Calculations on copper cluster containing 3 atoms, supported on rhodium(111) (lowest total energy among the structures sampled, no cluster-surface reaction) with RPBE (remark: the same calculation in r2SCAN+rVV10 missed its lab check) yield a binding energy per atom against isolated adatoms (positive if bound) of 0.21 eV, an energy to detach one atom as an isolated adatom of 0.42 eV, an energy per atom relative to the bulk metal of 0.25 eV and a binding energy per atom against free atoms (positive if bound) of 2.79 eV.

With GGA-PBEsol, we obtain for manganese cluster containing 6 atoms, supported on ruthenium(0001) (lowest total energy among the structures sampled, no cluster-surface reaction) (remark: the same calculation in r2SCAN+rVV10 missed its lab check; a larger cell may hold a lower, longer shape) a binding energy per atom against isolated adatoms (positive if bound) of 0.24 eV, an energy to detach one atom as an isolated adatom of 0.40 eV, a binding energy per atom against free atoms (positive if bound) of 4.23 eV, an energy to split into adsorbed clusters of 4 and 2 atoms of 0.68 eV and an energy to split into adsorbed clusters of 3 and 3 atoms of 0.56 eV.